First-principles data

Q: What does DFT-HSE06 give for Fe at the Y position in cubic yttrium sesquioxide (Ia-3) (charge +1, spin 2, on the Y site with 6 O at a mean 2.28 Å, about Ci symmetry, nucleus: Y with 6 O at 2.25 to 2.43 Å, 3.48 Å from the atom with the most spin, mean of 2 alike) (remark: hardly checked against measurements for such a metal; the isotropic part lacks core polarization)?
A: The ⁸⁹Y principal hyperfine coupling constant (smallest in magnitude) is -0.73 MHz, the yttrium-89 principal hyperfine coupling of intermediate magnitude is -0.86 MHz and the ⁸⁹Y HFC principal value (largest in magnitude) is -1.27 MHz.